Simulation summary

Q: What does DFT-r2SCAN give for the (112) surface of NbV2Ga (space group P42/mmc)?
A: The electron work function is 3.85 eV.

Q: What does DFT-r2SCAN give for orthorhombic NiPd2Se(001) surface (space group Cmcm) (spin-paired calculation)?
A: The electron work function is 4.95 eV.

Task: estimate the DFT-r2SCAN result for the (10-10) surface of LiLaGe (space group P63mc).
Answer: electron work function 2.67 eV

Q: What does DFT-r2SCAN give for cubic Nb12Mn3Sn(110) surface (space group Fm-3)?
A: The electron work function is 3.57 eV.

Q: What does DFT-r2SCAN give for rhombohedral Mn2Co3(10-14) surface (space group R-3m)?
A: The electron work function is 3.96 eV.

Q: What does DFT-PBEsol give for tetragonal CoCuBe(101) surface (space group P4/mmm)?
A: The electron work function is 4.40 eV.

Task: estimate the DFT-r2SCAN result for cubic NiBe(210) surface (space group P213) (spin-paired calculation).
Answer: electron work function 4.89 eV

Q: What does r2SCAN+rVV10 give for orthorhombic MnS2(100) surface (space group Pnnm)?
A: The electron work function is 6.40 eV.